crystal, symmetry, method, remark, formation energy from the elements [eV per atom]
Cs2CaCd2Te4, C2/m, PET-MAD-S 1.6 (machine-learned potential), -, -1.20
RbGaCl3, C2/m, DFT-PBEsol, -, -1.53
AuCuZnAl, F-43m, DFT (LDA), -, -0.23
Hg7S4Te3, R3m, DFT-PBEsol, -, -0.14
PtNiCu2, I-4m2, DFT-HSE06, doubtful: it includes the strain energy of another functional's geometry, -0.04
Rb2SrMgSb2, P-4m2, PET-OMAD-S (machine-learned potential), -, -0.65
Rh2Sn3Si, Fmm2, TPSS, doubtful: it includes the strain energy of another functional's geometry, -0.39
CsNaHgSe2, I-4m2, DFT-HSE06, -, -0.93
Sr2AuCu, Fm-3m, vdW-DF-cx, -, -0.33
LiCdAs, R-3m, rev-vdW-DF2, -, -0.30
TaTi2C3, P4/nmm, DFT-r2SCAN, -, -0.98
Pb3S2Se, P-3m1, DFT-PBEsol, -, -0.55
Sr6Bi3IBr2, C2/m, DFT-PBEsol, -, -1.39
LiTlCl2, Cmcm, r2SCAN+rVV10+SOC, -, -1.60
Zr3TiN4O2, Cm, DFT-r2SCAN, -, -2.28
Mo2Rh3Ni, P-6m2, DFT-PBEsol, -, -0.08